Simulation summary

WSi2 (I4/mmm), interstitial W by DFT (r2SCAN) (remark: not checked against measurements; its lowest form is W on Si's site plus Si interstitial; a lower path may exist) => migration volume ΔV$_{m}$ along [001] 4.8 Å^3, attempt frequency ν* along the c axis (Vineyard) 27 THz, magnitude of the imaginary frequency at the saddle point along c 3.0 THz